DFT results

r²SCAN+rVV10 gives MeCHO adsorbed on Si(100)-(2×1), with one H on each dimer atom (not dissociated, surface concentration 0.85E14 cm-2) (remark: at best metastable, as a reacted form is lower in r2SCAN+rVV10) a shortest nonbonded O···Si distance between adsorbate O and surface Si of 3.12 angstrom, a largest adsorption-induced change in C-C bond length of -0.005 angstrom, a largest Δr(C–O) upon adsorption of 0.005 angstrom and a largest Δr(C–H) upon adsorption of -0.003 angstrom.